Computed values

- NiGe2 in No. 58: SevenNet-0 (machine-learned potential) bulk modulus 114 GPa
- Sn2HfS3Se3 in P3m1: PET-OMat-S+D3(BJ) (machine-learned potential) bulk modulus 38 GPa
- LaSc3 in No. 187: PBEsol bulk modulus 47 GPa
- Co2WAl in No. 123: LDA bulk modulus 264 GPa
- Li2HfCl6 in R-3: rVV10 bulk modulus 20 GPa
- Pt2CuIn in No. 139: PET-OMAD-S (machine-learned potential) bulk modulus 185 GPa
- Na2Mg2PSb in No. 99: PET-OMat-S (machine-learned potential) bulk modulus 31 GPa
- SrZnO2 in P3121: PBEsol bulk modulus 101 GPa
- InGa2PAs2 in No. 119: PBEsol bulk modulus 68 GPa
- CuAlSn2O6 in No. 146: PBEsol bulk modulus 169 GPa
- Mg2Pb2SnS5 in R3m: MACE-MPA-0 (machine-learned potential) bulk modulus 57 GPa
- Hf2TiRh3Ni2B in No. 38: MACE-MPA-0 (machine-learned potential) bulk modulus 183 GPa
- ScAu4Al in No. 216: HSE06 bulk modulus 128 GPa
- Ti3Ta2NbW3Al3 in No. 35: PET-OMAD-S (machine-learned potential) bulk modulus 162 GPa
- Cu2CdGeSe3S in P1: PET-OMat-S (machine-learned potential) bulk modulus 58 GPa
- Ag2CdSnSTe3 in No. 8: PET-OMat-S (machine-learned potential) bulk modulus 38 GPa